Computed values

According to PBE+D3(BJ), SnTiS4 (P2/m, monoclinic) (on the lattice of SnGeS4) has a density of states at the Fermi level of 0.140 states/eV per atom.
At the Stillinger-Weber (force field) level, Cd5HgS6 (Cm, monoclinic) (+1.5% biaxial strain in the (001) plane) shows an energy relative to the unstrained cell of 4.586 meV/atom and a mean in-plane stress, positive in tension of 1.932 GPa.
At the PBE level, WMoN2 (P-3m1) (+1.6% biaxial strain in the (0001) plane) shows a density of states within about 0.2 eV of the Fermi level of 0.452 states/eV per atom, a mean Fermi velocity of 7.032 10⁵ m/s, an energy relative to the unstrained cell of 9.960 meV/atom and a mean in-plane stress, positive in tension of 9.833 GPa.
According to PET-OMAD-S (machine-learned potential), ScAl3C3 (P63/mmc, hexagonal) (remark: without LO-TO splitting) has a highest zone-center phonon frequency of 779 cm⁻¹.
At the GLLB-SC level, a two-dimensional crystal of molybdenum trioxide (MoO3) (+2.25% biaxial strain in its plane) shows a calculated band gap of 3.68 eV.
At the PET-OMat-S (machine-learned potential) level, Ga2AlAs3 (P3m1, trigonal) (-2.25% biaxial strain in the (0001) plane, other dimensions held) shows an energy relative to the unstrained cell of 12.45 meV/atom and a mean in-plane stress, positive in tension of -3.931 GPa.
At the SevenNet-l3i5 (machine-learned potential) level, δ-MoN (P63mc) (+1.5% biaxial strain in the (0001) plane) shows an energy relative to the unstrained cell of 5.764 meV/atom and a mean in-plane stress, positive in tension of 5.827 GPa.
According to PBE, ordered LaNi4Al0.5Ga0.5 (P-6m2, hexagonal) (+4.5% shear strain between [1-100] and [0001]) has a calculated band gap of 0.00 eV.
At the r²SCAN level, In6GaP5As2 (I4mm, tetragonal) shows a volume of 21.2 Å³ per atom.
At the LDA level, Hf2Zr5N7 (R-3m, rhombohedral) (remark: doubtful: it includes the strain energy of another functional's geometry) shows a formation energy of -2.40 eV per atom.
At the PBE level, CdSnTe3 (R3m, rhombohedral) (+4.5% uniaxial strain along [1-100]) shows a mean transverse strain of -1.395 %.
According to LDA, TaIrCo2 (P4/mmm, tetragonal) (+3.38% shear strain between [110] and [001]) has a density of states within about 0.2 eV of the Fermi level of 0.885 states/eV per atom and a mean Fermi velocity of 2.928 10⁵ m/s.
According to PBEsol, Ni3Ag3Sn2 (Pm, monoclinic) (+1% biaxial strain in the (001) plane) has a lattice constant a of 5.434 Å, a lattice constant b of 4.297 Å, a lattice constant c of 5.385 Å, a density of 9.908 g/cm³, a mean distance to the nearest neighbour of 2.603 Å and a shortest distance from Ag to its first shell of neighbours of 2.580 Å.
At the PBEsol level, RbCuTiN2 (P-4m2, tetragonal) (-3% uniaxial strain along [100]) shows a volume of 16.1 Å³ per atom.
At the PET-OMat-S+D3(BJ) (machine-learned potential) level, Pd3Nb2S8 (Pbam) shows a volume of 19.2 Å³ per atom.
According to PBEsol, CuCo2 (C2/m) has a net magnetic moment of 1.04 μB per atom.
At the r²SCAN level, Mg2FeClBr5 (P3m1) shows a net magnetic moment of 0.44 μB per atom.
At the PW91 level, ordered Hf0.5Zr0.5O2 (Cmmm, orthorhombic) shows a calculated smallest direct gap of 3.481 eV.
At the PBEsol level, cubic strontium titanate shows a mean electron effective mass of 0.54 electron masses. Measurements on it find an electron mass of 1.3 m_e (density-of-states, degenerate n-type, Schottky barrier tunnelling).
At the PBE level, Hf4CN (I-4m2, tetragonal) shows a density of states within about 0.2 eV of the Fermi level of 0.382 states/eV per atom.
According to r2SCAN+rVV10, Na2TiWO6 (P4/mmm) (remark: doubtful: it includes the strain energy of another functional's geometry) has a formation energy of -2.63 eV per atom.
At the PBEsol level, GeSi9 (Imm2) (+4.5% shear strain between [100] and [001]) shows a calculated band gap of 0.15 eV.
At the PET-OMAD-S (machine-learned potential) level, HfSi6C7 (R3m, rhombohedral) (remark: without LO-TO splitting) shows a highest zone-center phonon frequency of 893 cm⁻¹.
At the PBE+D3(BJ) level, KYInTaO6 (P4mm, tetragonal) shows a formation energy of -2.56 eV per atom.